{"formula": "Y3O4", "sg": "C2/c", "xc": "r²SCAN", "cell volume per atom [A^3/atom]": 16.1}
{"formula": "(0001)-oriented Ca7Ni13 surface", "sg": "P-6m2", "xc": "r²SCAN", "surface energy γ [J m⁻²]": 0.96}